DFT results

We ran DFT (r2SCAN) on indium on the nitrogen site in Ta$_{2}$N in P$\bar{3}$1m (most stable of the symmetry-inequivalent sites, chemical-potential limits from the pure elements or the onset of spontaneous vacancies, other compounds neglected) (remark: not checked against measurements) and found that its heat of solution of bulk indium at the Ta-rich limit is 7.36 eV and its heat of solution of bulk indium at the N-rich limit is 10.44 eV.

When the 48 In atoms in amorphous In-Zn oxide (In:Zn = 2:1) (defect-free, quenched sample 7) is calculated with HSE06 on r²SCAN geometries (remark: such values missed their lab check, which had only other elements; a learned potential made the glass), the mean abs(C_Q) of In-115 over all sites is 202 MHz, the average magnitude of C_Q(¹¹⁵In) for the 4 In atoms bonded to 4 O is 236 MHz, the average magnitude of C_Q(¹¹⁵In) for the 21 In atoms bonded to 5 O is 194 MHz and the average magnitude of C_Q(¹¹⁵In) for the 23 In atoms bonded to 6 O is 203 MHz.

When Hf on Y's site next to N on O's site in cubic Y2O3 in Ia-3 (charge -1, spin 1/2, on the Y site with 6 O at a mean 2.28 Å, about C1 symmetry) is calculated with PBEsol on HSE06 geometries, the summed spin population Σρ(Hf) is 0.01 electrons, the summed spin population Σρ(N) is 0.00 electrons, the summed spin population Σρ(O) is 0.41 electrons and the summed spin population Σρ(Y) is 0.59 electrons.

We ran hybrid DFT (HSE06) on a defect pair of a silicon antisite on the carbon site and oxygen on the carbon site in 4H-SiC (4H polytype, charge +1, spin 1/2, on the hexagonal site of C and the quasi-cubic site of C, about Cs symmetry, nucleus: Si with 4 C at 1.85 to 1.88 Å, 2.93 Å from the atom with the most spin, mean of 2 alike) (remark: this charge is never the stable one; the isotropic part lacks core polarization) and found that its ²⁹Si isotropic hyperfine coupling constant is -32.8 MHz and its ²⁹Si anisotropic hyperfine parameter b (with A∥ = a + 2b) is -1.93 MHz.

We ran LAK on r²SCAN geometries on an In atom (bonded to 6 O; 2.67 Å from the defect) at interstitial H (charge +1; as a hydroxyl; nearest metals In at 2.6 Å, Zn at 2.7 Å, In at 2.7 Å, Ga at 2.7 Å and In at 3.0 Å) in amorphous In-Ga-Zn oxide (In:Ga:Zn = 2:1:2) (remark: such values missed their lab check, which had only other elements; a learned potential made the glass) and found that its ¹¹⁵In NMR quadrupolar coupling parameter C_Q is -100 MHz.

We ran HSE06-D3(BJ)//r²SCAN+rVV10 on the reaction PH3(g) + Cl* → PH2* + HCl(g) (exchange with a surface group; the two bonds swap partners) at a surface Si atom on chlorine-covered (111) surface of silicon (simulation box cross-sectional area: 1.15 nm2) (remark: its k-points omit Γ, so the gap may be too wide) and found that its theoretical pre-reaction bandgap of the thin slab with surface states included is 1.61 eV, its slab HOMO energy vs. vacuum before reaction is -6.34 eV, its pre-reaction slab LUMO (vs. vacuum) is -4.73 eV, its theoretical band gap of the thin slab after the reaction step (surface states included, any gas-phase product removed) is 1.62 eV, its vacuum-aligned highest occupied eigenvalue of the slab in the final state without any gas-phase product is -6.17 eV and its lowest unoccupied energy level of the product slab with respect to vacuum, without any gaseous by-product is -4.55 eV.

When oxygen on the sulfur site in galena (PbS) in Fm$\bar{3}$m is calculated with DD-RSH-CAM (remark: this method missed its lab check), the only stable charge state is 0.00 e.

When O diffusion into the Ru(10$\bar{1}$1) surface (θ_O = 1.5 atoms/nm², lowest surface minimum → lowest subsurface minimum ≤ 2.15 Å deep) is calculated with RPBE + harmonic transition-state theory on rescaled rev-vdW-DF2 geometries and vibrations (remark: the same calculation in rev-vdW-DF2 missed its lab check), the decadic logarithm of the 200 °C rate coefficient in s⁻¹ is -21.9, the decadic logarithm of the 300 °C rate coefficient in s⁻¹ is -15.8 and the decadic logarithm of the 400 °C rate coefficient in s⁻¹ is -11.5.